First-principles data

(1-ethyl-1,4-cyclohexadiene)(ethylbenzene)ruthenium adsorbed on a full inhibitor layer of 3-hexyne (bound by hexyne → C6H9* + ½ H2; 2.8 per nm²), less one molecule per cell, on bare TiN(100) (1.78 nm² cell) was studied in transition-state theory on optB88-vdW//r2SCAN+rVV10 (remark: not checked against measurements; with estimated vibrations), where its Arrhenius activation energy for molecular desorption (250 °C) equals 1.11 eV, its log10 of the molecular desorption rate constant in s⁻¹ at 150 °C equals 5.9, its log10 of the molecular desorption rate constant in s⁻¹ at 250 °C equals 8.4 and its log10 of the molecular desorption rate constant in s⁻¹ at 350 °C equals 10.1.
Within LAK + Boltzmann transport with a constant mean free path, eta-Ni2Nb3Si (r2SCAN structure) (remark: not checked against measurements) is found to have a transverse orbital magnetoresistance Δρ/ρ at Bλ = 100 T nm (averaged over three axes) of 5.8 %, a transverse orbital magnetoresistance Δρ/ρ at Bλ = 1000 T nm (averaged over three axes) of 100 %, a longitudinal orbital magnetoresistance Δρ/ρ at Bℓ = 100 T nm, averaged over three axes of 3.5 % and a longitudinal orbital magnetoresistance Δρ/ρ at Bℓ = 1000 T nm, averaged over three axes of 36 %.
Zr on Al's site next to interstitial H in wurtzite AlN in P63mc (in its lowest form at each charge) was studied in DD-r2SCAN (remark: not checked against measurements), where its acceptor ionization energy (0/−1) equals 5.67 eV, its linear pressure coefficient of ε(0/-1) − E_VBM equals 12 meV/GPa and its pressure coefficient of the energy separation from the (0/-1) level up to the CBM equals 32 meV/GPa.
Within PBE0-D3(BJ)//ωB97X-D3(BJ), the gas-phase EI fragmentation pathway RuHCl2 + e⁻ → RuCl2 + H⁺ + 2e⁻ (remark: not checked against measurements) is found to have an Eth (thermochemical, 0 K) of 15.88 eV.
Within DFT (r2SCAN), anti-rutile Ti2N is found to have a lattice parameter a of 4.935 Å and a lattice parameter c of 3.023 Å. Measurements on it find a = 4.945, c = 3.034 Å (rutile).
Within HSE06+rVV10 on r2SCAN+rVV10 geometries, an isolated Cd atom on unsupported graphene with a 21.8° tilt GB made up of five- and seven-membered rings (remark: the same calculation in r2SCAN+rVV10 missed its lab check) is found to have an E_sheet + E_free atom − E_sheet+atom at the most stable site of 0.18 eV, a saddle-point energy for permeation relative to the free atom of 10.11 eV, a lowest-energy-site energy with respect to an adatom on the pristine monolayer of 0.00 eV and a transition-state energy of through-layer migration, adatom on the pristine layer as reference of 10.29 eV.
Within r2SCAN + T-matrix and Boltzmann transport, Mn on Si's site in 3C-SiC in F-43m (charge +1, 2 unpaired electrons, no free-carrier scattering, 1e20 defects/cm³) (remark: this method missed its lab check on dopants that give free carriers; the defect's scattering is probably a little low; leaves out scattering by the defect's spin or reorientation; may not be converged in the phonon mesh) is found to have a lattice thermal conductivity κL at 300 K including only the force-constant perturbation of the defect of 375 W/m-K.
Within optB88-vdW//r2SCAN+rVV10, the reaction MoF6 → MoF5* + F* at a full inhibitor layer of bis(dimethylamino)dimethylsilane (bound by SiMe2(NMe2)2 + H* → SiC4H12N* + C2H7N; 2.1 per nm²), less one molecule per cell, on OH-terminated amorphous SiO2 (4.1 OH nm⁻²) (1.45 nm² cell) (remark: not checked against measurements; its electronic state is in doubt; one patch of a glass that a learned potential made; the reference layer relaxed to a lower form; the slab has a lower form) is found to have an activation energy Ea referenced to the adsorbed state of 1.70 eV.
gaseous Co(CO)(NO)(PH3) (name: carbonyl(nitrosyl)(phosphine)cobalt) was studied in B2GP-PLYP-D3(BJ)//ωB97X-D3(BJ) (remark: not checked against measurements; an electronic state is unsure; not a one-electron transition, so may not be a spectrum's first strong band), where its IE_v equals 7.89 eV.
Pb(Si) in sinoite (Si2ON2) was studied in DD-RSH-CAM, where its nearest-neighbor Pb-O distance (charge state -2) equals 2.12 Å, its lead displacement from the lattice site in the -2 charge state equals 1.64 Å, its nearest-neighbor Pb-N distance (charge state -4) equals 2.29 Å and its lead displacement from the lattice site in the -4 charge state equals 1.63 Å.
Within r2SCAN+rVV10, the band of the Hf-O stretch of OH bonded to Hf (mixed with the torsion of OH bonded to Hf; one mode per cell) at the reacting site before the step O-H* + SiMe2(NMe2)2 → O-SiMe2(NMe2)* + HNMe2 on hydroxylated m-HfO2(-111) surface (OH coverage: 2.3 nm⁻² terminal, 2.3 nm⁻² bridging) (1.3 nm² cell) is found to have a d_avg of the bonds involved in the stretching mode of 2.037 Å, an interatomic force constant along the bond axis, from the Cartesian Hessian of 12.6 eV/Å² and a fraction of the band's vibrational character from the assigned motion of 68 %.
polar orthorhombic (Pca21) ZrO2 with Al on 3.12% of the cation sites and Ta on 3.12% of the cation sites (stress-free, one quasi-random Zr30AlTaO64 cell) was studied in r2SCAN+rVV10, where its volume per cation site equals 33.67 Å³ and its average polar anion displacement relative to the fluorite structure equals 0.270 Å.
WZ Al0.67Sc0.33N(0001) between W-terminated WN(0001) plates with no voltage across them (8 cation planes thick, ordered alloy with zigzag chains of the rarer cation, NiAs-type WN strained to fit the film, abrupt single-domain model) was studied in PBEsol in Quantum ESPRESSO on r2SCAN+rVV10 geometries (remark: the same calculation in HSE06 missed its lab check), where its n-type SBH (polarization away from the interface) equals 0.42 eV, its EC − EF at the interface that the polarisation points towards equals 1.27 eV, its Φp (P pointing away from the interface) equals 2.45 eV and its hole injection barrier at the electrode to which the polarization points equals 1.60 eV.
CH3N(CH)CH2CN(CH)CH3* dissociation into CH3N(CH)CCH2* and CH3NCH* on the Al/Co-terminated CoAl(110) surface was studied in r2SCAN+rVV10//rev-vdW-DF2 (remark: not checked against measurements; the slab's lower magnetic state isn't used), where its ΔEr (each adsorbed species calculated separately) equals -1.20 eV.
Si(111), H-capped at every top Si atom, with Br in place of 5.2 H per nm² (1.15 nm² cell) was studied in HSE06//r2SCAN+rVV10 (remark: r2SCAN+rVV10 missed its lab check on level shifts), where its vacuum level shift relative to the unmodified surface, referenced to the electrostatic potential deep in the slab equals 0.75 eV.
Within PBEsol ΔSCF on r2SCAN+rVV10 geometries, a Ru atom (bonded to 4 O) of gaseous ruthenium tetroxide (RuO4) (isolated molecule) (remark: its lab check passed, but lacked some of these elements; functionals disagree widely; less sure for a transition metal in a compound) is found to have a core-level Ru 3d5/2 binding-energy shift (relative to Ru bonded to 10 C in gaseous RuCp2) of 9.13 eV.
Cleavage on the (0001) plane of MoS2 in P63/mmc (2H polytype, cut between atomic planes 3.10 Å apart, with S outermost on both sides) was studied in r2SCAN+rVV10, where its elastic stiffness C′_33 (x′_3 along the plane normal) equals 48 GPa.
the gas-phase reaction CH3CH2OH + cyclo[OSiH2OSiH2] → CH3CH2OSiH2OSiH2OH (second reactant: a molecular model of a siloxane ring of two Si; surface modeled: silica) was studied in r2SCAN-D4//ωB97X-D3(BJ) (remark: not checked against measurements), where its 298 K activation enthalpy for the singlet channel measured from the separated-reactant asymptote equals 11.9 kJ mol⁻¹.
Within DFT (r2SCAN), Au(Mo) in molybdenum silicide (MoSi2) in I4/mmm (rich limits set by the pure elements or spontaneous vacancies, ignoring other compounds) (remark: not checked against measurements; may not be converged with the cell's size) is found to have an E_sol(Au), Mo-rich, μ_Au = E_bulk(Au) of 4.30 eV and an E_sol(Au), Si-rich, μ_Au = E_bulk(Au) of 2.89 eV.
removal of a neutral PH3 fragment from GaCl(PH3)⁺ in vacuum to leave GaCl⁺ was studied in ωB97M-V//ωB97X-D3(BJ) (remark: not checked against measurements), where its 0 K dissociation energy equals 1.67 eV.
The (F(O)–V(Sn)) defect complex in rutile SnO2 (charge -2, spin 1/2, about C1 symmetry, nucleus: Sn with 6 O at 2.06 to 2.08 Å, 3.57 Å from the atom with the most spin) was studied in PBEsol on HSE06 geometries (remark: the isotropic part lacks core polarization), where its isotropic ¹¹⁹Sn hyperfine coupling constant A_iso equals 36.3 MHz and its anisotropic ¹¹⁹Sn hyperfine coupling constant b (A∥ = a + 2b) equals -0.83 MHz.
the Ti + Rb system (two neutral atoms in free space) (lowest electronic state found, the interaction energy over the bare nuclei's repulsion) was studied in scalar-relativistic r2SCAN (remark: not checked against measurements; r2SCAN's free Ti atom has a configuration that isn't the lowest in CCSD(T)), where its V(r)/[Z₁Z₂e²/(4πε₀r)] at a separation of 1.6 Å equals 0.00175, its V(r)/[Z₁Z₂e²/(4πε₀r)] at a separation of 1.8 Å equals 0.000906, its V(r)/[Z₁Z₂e²/(4πε₀r)] at a separation of 2 Å equals 0.000459, its V(r)/[Z₁Z₂e²/(4πε₀r)] at a separation of 2.2 Å equals 0.000227, its V(r)/[Z₁Z₂e²/(4πε₀r)] at a separation of 2.4 Å equals 9.29e-05 and its V(r)/[Z₁Z₂e²/(4πε₀r)] at a separation of 2.6 Å equals 1.19e-06.
Co on Ga's site in ZnInGaO4 in R3m (ordered model, neutral, 2 unpaired electrons, 1e20 defects/cm³) was studied in PBEsol (partly with r2SCAN force constants) + T-matrix and Boltzmann transport (remark: the same calculation in r2SCAN missed its lab check; leaves out scattering by the defect's spin or reorientation; the real, disordered material conducts heat much less well), where its average mass-only phonon-defect scattering rate at 0.5 THz equals 0.00015 ns⁻¹, its average mass-only phonon-defect scattering rate at 1 THz equals 0.0023 ns⁻¹, its average mass-only phonon-defect scattering rate at 1.5 THz equals 0.012 ns⁻¹, its average mass-only phonon-defect scattering rate at 2 THz equals 0.036 ns⁻¹, its average mass-only phonon-defect scattering rate at 3 THz equals 0.087 ns⁻¹ and its average mass-only phonon-defect scattering rate at 4 THz equals 0.58 ns⁻¹.
The (N(O)–N(O)) defect complex in wurtzite ZnO in P6_3mc (charge +1, spin 1/2, about C1 symmetry, nucleus: Zn with 3 O at 1.92 to 1.93 Å and 1 N at 2.16 Å, 2.16 Å from the atom with the most spin) was studied in DD-PBE0 on HSE06 geometries (remark: this charge is never the stable one), where its quadrupole coupling constant of ⁶⁷Zn equals 43.2 MHz and its Voronoi spin population of the atom equals 0.017 electrons.